First-principles data

Calculations on N on Te's site in trigonal Te [P3121] with DD-RSH-CAM yield a shortest N–Te separation, defect charge -1 of 1.99 Å and a Δr(N) from the lattice site, q = -1 of 0.65 Å.